At the RPBE//rev-vdW-DF2 level, cyclo[C(C(C)(CH2))CCC(CH3)(O)CHCH]* → cyclo[C(C(C)(CH))CCC(CH3)(O)CHCH]* + H* on Ru(10-11) (remark: not checked against measurements) shows a reaction energy for separately adsorbed reactants and products of 0.18 eV.